According to revTPSS, RuPdFe2Nb12 [Fm-3, No. 202] (remark: doubtful: it includes the strain energy of another functional's geometry) has a ΔE_mix vs. Pm-3 Nb6FeRu and Pm-3 Nb6FePd of -7.181 meV atom⁻¹.